Computed values

Compound, Symmetry, Theory, Formation energy from the elements [eV per atom]
triclinic Ca₂Pd₅O₁₂, P1̄, r2SCAN meta-GGA, -1.1
trigonal HfTi₂C₂, P3̄m1, r2SCAN meta-GGA, -0.8